Simulation summary

Compound  Symmetry  System  Theory  Result
Mg3Cd2Zn2O7  Cm  neutral Zn vacancy (site 1 of 2), 42-atom cell  BEEF-vdW  cell spin magnetic moment 1.999 Bohr magnetons; largest atomic spin magnetic moment 0.355 Bohr magnetons
indium diiodide  No. 52  (001) slab, slab thickness = 5.5 Å  HSE06  average distance from each atom to its closest neighbor 2.838 Å; geometric slab thickness excluding atomic radii 4.383 Å; smallest interatomic separation 2.734 Å
YAP (yttrium orthoaluminate)  -  substitutional Ge on the O site (Ge(O)) (5-fold site), 1 out of 24  HSE12s  calculated largest gap near EF 2.594 eV; calculated ε(lowest unoccupied) − ε(highest occupied) 2.298 eV
Sc3ZrO6  No. 11  substitutional N on the O site (N(O)) (site 2 of 6), 1 out of 24  MACE-MPA-0 (machine-learned potential)  substitutional energy 3.0 eV
WRu2Si  -  thin (110)-oriented layer, slab thickness of about 8 Å, indexed in the ordered cell, Ru atoms nearest the surface replaced with Fe  HISS  magnetic moment per atom 0.5 Bohr magnetons per atom
MgSc4Ag2Zn  No. 166  -  PBEsol  mean density of states in a window of roughly ±0.4 eV centred on EF 1.048 states/eV per atom
TaRh2Al  -  (110) film, about 10 Å thick, with In for the outermost Al  r²SCAN  calculated band-gap energy 0.0 eV
Be2Zn5S4Se3  No. 160  substitutional Bi on the Se site (Bi(Se)) (site 1 of 3), 1 out of 9  PET-OMat-S (machine-learned potential)  substitutional energy 3.4 eV